Task: estimate the transition-state theory on HSE06-D3(BJ)//r²SCAN+rVV10 result for the reaction O-H* + Zr(NMe2)4 → O-Zr(NMe2)3* + HNMe2 (Zr(NMe2)4 = tetrakis(dimethylamido)zirconium) at a full inhibitor layer of butanethiol (bound by BuSH + OH* → C4H9S* + H2O; 3.0 per nm²) on hydroxylated m-ZrO2(-111) surface (4.5 bridging OH/nm²) (A = 1.33 nm², P = 10 Pa) (remark: not checked against measurements; an unconfirmed saddle; other bonds change too; the true top may be higher; with estimated vibrations).
Answer: log10 of the net rate per site in s⁻¹, ignoring competing reactions (150 °C) 2.9, log10 of the net rate per site in s⁻¹, ignoring competing reactions (250 °C) 1.0 and log10 of the net rate per site in s⁻¹, ignoring competing reactions (350 °C) -0.4

Task: estimate the transition-state theory on r²SCAN+rVV10 result for the reaction Ru(EtCp)(dmpd) → Ru(dmpd)* + EtCp* (Ru(EtCp)(dmpd) = (2,4-dimethylpentadienyl)(ethylcyclopentadienyl)ruthenium) at a full inhibitor layer of butanethiol (bound by BuSH → C4H9S* + ½ H2; 6.1 per nm²) on clean Cu(111) surface (A = 1.48 nm², P = 10 Pa) (remark: not checked against measurements; a surface atom is drawn up, over an unknown barrier; from a constrained structure, not a true saddle; its electronic state is in doubt; the final products' energy is unknown; with estimated vibrations).
Answer: log10 of the net rate per site in s⁻¹, ignoring competing reactions (150 °C) -49.9, log10 of the net rate per site in s⁻¹, ignoring competing reactions (250 °C) -40.7 and log10 of the net rate per site in s⁻¹, ignoring competing reactions (350 °C) -34.3

Task: estimate the transition-state theory on rev-vdW-DF2//r²SCAN+rVV10 result for the reaction Si-H* + MoO2Cl2 → Si-Cl* + MoHO2Cl on H-terminated Si(100)-(2×1), one H per surface dimer atom (A = 1.18 nm², P = 10 Pa) (remark: this method missed its lab check on sticking probabilities; a lower, reacted state exists).
Answer: log10 of the net rate per site in s⁻¹, ignoring competing reactions (150 °C) -7.7, log10 of the net rate per site in s⁻¹, ignoring competing reactions (250 °C) -6.4, log10 of the net rate per site in s⁻¹, ignoring competing reactions (350 °C) -5.4 and log10 of the net rate per site in s⁻¹, ignoring competing reactions (450 °C) -4.7

Q: What does transition-state theory on optB88-vdW//r²SCAN+rVV10 give for the reaction [C6H5O]* + Hf(NMe2)4 → NMe2* + [C6H5O]Hf(NMe2)3* (Hf(NMe2)4 = tetrakis(dimethylamido)hafnium) at a full inhibitor layer of phenol (bound by phenol → C6H5O* + ½ H2; 2.7 per nm²) on clean W(110) surface (A = 1.48 nm², P = 10 Pa) (remark: not checked against measurements; an unconfirmed saddle; the product can fall back, so it assumes a further step that takes 1 s; with estimated vibrations)?
A: The log10 of the net rate per site in s⁻¹, ignoring competing reactions (150 °C) is -12.8, the log10 of the net rate per site in s⁻¹, ignoring competing reactions (250 °C) is -14.2 and the log10 of the net rate per site in s⁻¹, ignoring competing reactions (350 °C) is -15.0.

Task: estimate the transition-state theory on HSE06-D3(BJ)//r²SCAN+rVV10 result for the reaction O-H* + Ru(EtCp)2 → O-Ru(EtCp)* + EtCpH (Ru(EtCp)2 = bis(ethylcyclopentadienyl)ruthenium) at a full inhibitor layer of phenol (bound by phenol + OH* → C6H5O* + H2O; 4.1 per nm²), less one molecule per cell, on amorphous SiO2 with 4.1 OH per nm² (1.45 nm² cell, gas at 10 Pa) (remark: not checked against measurements; from a constrained structure, not a true saddle; one patch of a glass that a learned potential made; the final products' energy is unknown; the slab has a lower form; with estimated vibrations).
Answer: log10 of the net rate per site in s⁻¹, ignoring competing reactions (150 °C) -69.7, log10 of the net rate per site in s⁻¹, ignoring competing reactions (250 °C) -57.0 and log10 of the net rate per site in s⁻¹, ignoring competing reactions (350 °C) -48.4

Task: estimate the transition-state theory on rev-vdW-DF2//r²SCAN+rVV10 result for the reaction Ru(PhEt)(Et-chd) → Ru(PhEt)* + Et-chd (Ru(PhEt)(Et-chd) = (1-ethyl-1,4-cyclohexadiene)(ethylbenzene)ruthenium) on amorphous MoO3 with 4.1 OH/nm² (model of the native oxide on Mo) (A = 1.46 nm², P = 10 Pa) (remark: this method missed its lab check on sticking probabilities; a lower path may exist; an upper limit; from a constrained structure, not a true saddle; its electronic state is in doubt; one patch of a glass that a learned potential made; with estimated vibrations).
Answer: log10 of the net rate per site in s⁻¹, ignoring competing reactions (150 °C) 0.2, log10 of the net rate per site in s⁻¹, ignoring competing reactions (250 °C) 2.6, log10 of the net rate per site in s⁻¹, ignoring competing reactions (350 °C) 2.8 and log10 of the net rate per site in s⁻¹, ignoring competing reactions (450 °C) 2.2

Q: What does transition-state theory on optB88-vdW//r²SCAN+rVV10 give for the reaction Ru(chd)(CO)3 → Ru(chd)(CO)2* + CO (Ru(chd)(CO)3 = tricarbonyl(1,3-cyclohexadiene)ruthenium) on amorphous-like RuO2 layer on Ru(0001) with 3.8 surface OH per nm² (modelling Ru's native oxide) (A = 1.57 nm², P = 10 Pa) (remark: r2SCAN+rVV10 missed its lab check on sticking probabilities; a lower, reacted state exists; a structure isn't fully relaxed; its electronic state is in doubt; one patch of a glass that a learned potential made; other bonds change too; with estimated vibrations)?
A: The log10 of the net rate per site in s⁻¹, ignoring competing reactions (150 °C) is -1.7, the log10 of the net rate per site in s⁻¹, ignoring competing reactions (250 °C) is -1.0, the log10 of the net rate per site in s⁻¹, ignoring competing reactions (350 °C) is -1.1 and the log10 of the net rate per site in s⁻¹, ignoring competing reactions (450 °C) is -1.2.

Q: What does transition-state theory on r²SCAN+rVV10 give for the reaction RuO4 → RuO3* + O* at a full inhibitor layer of 1-hexyne (bound by BuCCH → C6H9* + ½ H2; 6.3 per nm²) on bare Ru(0001) (1.57 nm² cell, gas at 10 Pa) (remark: not checked against measurements; a higher saddle may lie on the way; from a constrained structure, not a true saddle; other bonds change too; the adsorbed precursor is ionized, so this holds only at about one per cell; the top may be a constrained point on the way into the layer; the top of the way in, as none of the reaction's own was located; with estimated vibrations)?
A: The log10 of the net rate per site in s⁻¹, ignoring competing reactions (150 °C) is -23.5, the log10 of the net rate per site in s⁻¹, ignoring competing reactions (250 °C) is -18.9 and the log10 of the net rate per site in s⁻¹, ignoring competing reactions (350 °C) is -15.7.

Q: What does transition-state theory on r²SCAN+rVV10 give for the reaction Hf(NMe2)4 → Hf(NMe2)3* + NMe2* (Hf(NMe2)4 = tetrakis(dimethylamido)hafnium) at a full inhibitor layer of butanethiol (bound by BuSH → C4H9S* + H*; 3.6 per nm²), less one molecule per cell, on bare CoSi2(111) with the surface stacking sequence Si/Co/Si (A = 1.10 nm², P = 10 Pa) (remark: not checked against measurements; an unconfirmed saddle; the product can fall back, so it assumes a further step that takes 1 s; with estimated vibrations)?
A: The log10 of the net rate per site in s⁻¹, ignoring competing reactions (150 °C) is -24.2, the log10 of the net rate per site in s⁻¹, ignoring competing reactions (250 °C) is -23.6 and the log10 of the net rate per site in s⁻¹, ignoring competing reactions (350 °C) is -23.2.

Task: estimate the transition-state theory on rev-vdW-DF2//r²SCAN+rVV10 result for the reaction C4H9S* → C4H8 + S* + H* at a full inhibitor layer of butanethiol (bound by BuSH → C4H9S* + ½ H2; 5.0 per nm²) on Mo(110), with half a layer of O in threefold hollows (2×1) (1.82 nm² cell) (remark: r2SCAN+rVV10 missed its lab check on layers' densities and losses; the loss may only thin the layer; with estimated vibrations).
Answer: log10 of the net rate per site in s⁻¹, ignoring competing reactions (150 °C) -1.8, log10 of the net rate per site in s⁻¹, ignoring competing reactions (250 °C) 1.1, log10 of the net rate per site in s⁻¹, ignoring competing reactions (350 °C) 3.0 and log10 of the net rate per site in s⁻¹, ignoring competing reactions (450 °C) 4.4

Q: What does transition-state theory on r²SCAN+rVV10 give for the reaction Hf(NMe2)4 → HfC8H24N4(H)* (in which the surface's O-H bond parts, with what it took from the surface in brackets; Hf(NMe2)4 = tetrakis(dimethylamido)hafnium) at a full inhibitor layer of benzoic acid (bound by PhCOOH + OH* → C7H5O2* + H2O; 5.0 per nm²), less one molecule per cell, on non-crystalline HfO2 with 6.7 surface OH groups per square nanometer (A = 1.19 nm², P = 10 Pa) (remark: not checked against measurements; from a constrained structure, not a true saddle; one patch of a glass that a learned potential made; the product can fall back, so it assumes a further step that takes 1 s; with estimated vibrations)?
A: The log10 of the net rate per site in s⁻¹, ignoring competing reactions (150 °C) is -19.3, the log10 of the net rate per site in s⁻¹, ignoring competing reactions (250 °C) is -19.6 and the log10 of the net rate per site in s⁻¹, ignoring competing reactions (350 °C) is -19.8.

Task: estimate the transition-state theory on rev-vdW-DF2//r²SCAN+rVV10 result for the reaction BuSH → SH* + C4H9* (BuSH = butanethiol) on bare NiAl(110) slab (A = 0.92 nm², P = 10 Pa) (remark: this method missed its lab check on sticking probabilities; the product can fall back, so it assumes a further step that takes 1 s; with estimated vibrations).
Answer: log10 of the net rate per site in s⁻¹, ignoring competing reactions (150 °C) -4.6, log10 of the net rate per site in s⁻¹, ignoring competing reactions (250 °C) -4.6, log10 of the net rate per site in s⁻¹, ignoring competing reactions (350 °C) -6.0 and log10 of the net rate per site in s⁻¹, ignoring competing reactions (450 °C) -7.0

Q: What does transition-state theory on rev-vdW-DF2//r²SCAN+rVV10 give for the reaction O-H* + InMe3 → O-InMe2* + CH4 (InMe3 = trimethylindium) at a full inhibitor layer of aniline (bound by aniline + OH* → C6H6N* + H2O; 4.5 per nm²), less one molecule per cell, on non-crystalline Al2O3 with 7.2 surface OH groups per square nanometer (A = 1.11 nm², P = 10 Pa) (remark: not checked against measurements; one patch of a glass that a learned potential made; the slab has a lower form; with estimated vibrations)?
A: The log10 of the net rate per site in s⁻¹, ignoring competing reactions (150 °C) is -8.0, the log10 of the net rate per site in s⁻¹, ignoring competing reactions (250 °C) is -7.1 and the log10 of the net rate per site in s⁻¹, ignoring competing reactions (350 °C) is -6.5.

Q: What does transition-state theory on HSE06-D3(BJ)//r²SCAN+rVV10 give for the reaction [C6H6N]* + MoO2Cl2 → Cl* + [C6H6N]MoO2Cl at a full inhibitor layer of aniline (bound by aniline + OH* → C6H6N* + H2O; 3.3 per nm²), less one molecule per cell, on (0001)-oriented hexagonal La2O3 with a hydroxyl-terminated surface carrying 10.0 OH sites per nm² (A = 1.20 nm², P = 10 Pa) (remark: not checked against measurements; from a constrained structure, not a true saddle; the products lie above the transition state; the slab has a lower form; the surface has many forms, and lower ones may exist; with estimated vibrations)?
A: The log10 of the net rate per site in s⁻¹, ignoring competing reactions (250 °C) is 4.2, the log10 of the net rate per site in s⁻¹, ignoring competing reactions (400 °C) is 4.2 and the log10 of the net rate per site in s⁻¹, ignoring competing reactions (550 °C) is 4.1.

Task: estimate the transition-state theory on HSE06-D3(BJ)//r²SCAN+rVV10 result for the reaction MoO2Cl2 → MoO2Cl* + Cl* at a full inhibitor layer of butylphosphonic acid (bound by BuPO3H2 → PC4H10O3* + H*; 2.8 per nm²) on wurtzite CoO(0001) with 5.7 bridging OH per nm² (a model of cobalt's native oxide) (1.40 nm² cell, gas at 10 Pa) (remark: not checked against measurements; the product can fall back, so it assumes a further step that takes 1 s; with estimated vibrations).
Answer: log10 of the net rate per site in s⁻¹, ignoring competing reactions (250 °C) -5.1, log10 of the net rate per site in s⁻¹, ignoring competing reactions (400 °C) -6.9 and log10 of the net rate per site in s⁻¹, ignoring competing reactions (550 °C) -8.0

Q: What does transition-state theory on r²SCAN+rVV10 give for the reaction N-[C6H12BO2]* + Ru(EtCp)2 → N-Ru(EtCp)* + [C6H12BO2]EtCp (Ru(EtCp)2 = bis(ethylcyclopentadienyl)ruthenium) at a full inhibitor layer of pinacolborane (bound by HBpin + H* → BC6H12O2* + H2; 1.7 per nm²) on amorphous Si3N4 with 4.3 NH2 and 4.3 NH per nm² (1.16 nm² cell, gas at 10 Pa) (remark: not checked against measurements; from a constrained structure, not a true saddle; its edge-sharing tetrahedra may be unusually reactive; one patch of a glass that a learned potential made; the final products' energy is unknown; the slab has a lower form; with estimated vibrations)?
A: The log10 of the net rate per site in s⁻¹, ignoring competing reactions (150 °C) is -66.9, the log10 of the net rate per site in s⁻¹, ignoring competing reactions (250 °C) is -54.4 and the log10 of the net rate per site in s⁻¹, ignoring competing reactions (350 °C) is -45.9.

Q: What does transition-state theory on optB88-vdW//r²SCAN+rVV10 give for the reaction MoO2Cl2 → MoO2Cl* + Cl* at a full inhibitor layer of 2,2,6,6-tetramethyl-3,5-heptanedione (enol) (bound by Hthd → C11H19O2* + ½ H2; 1.7 per nm²) on bare TiN(100) slab (A = 1.78 nm², P = 10 Pa) (remark: not checked against measurements; from a constrained structure, not a true saddle; its electronic state is in doubt; the adsorbed precursor is ionized, so this holds only at about one per cell; the rate leaves out the wait in a deeper state, so may be far too fast; the top may be a constrained point on the way into the layer; with estimated vibrations)?
A: The log10 of the net rate per site in s⁻¹, ignoring competing reactions (250 °C) is 4.2, the log10 of the net rate per site in s⁻¹, ignoring competing reactions (400 °C) is 4.2 and the log10 of the net rate per site in s⁻¹, ignoring competing reactions (550 °C) is 4.1.

Q: What does transition-state theory on optB88-vdW//r²SCAN+rVV10 give for the reaction HfCpCl3 → Hf(C5H5)Cl2* + Cl* (HfCpCl3 = trichloro(cyclopentadienyl)hafnium) on clean Co(0001) surface (A = 0.84 nm², P = 10 Pa) (remark: r2SCAN+rVV10 missed its lab check on sticking probabilities; the product can fall back, so it assumes a further step that takes 1 s)?
A: The log10 of the net rate per site in s⁻¹, ignoring competing reactions (150 °C) is 3.1, the log10 of the net rate per site in s⁻¹, ignoring competing reactions (250 °C) is 2.5, the log10 of the net rate per site in s⁻¹, ignoring competing reactions (350 °C) is 1.0 and the log10 of the net rate per site in s⁻¹, ignoring competing reactions (450 °C) is -1.0.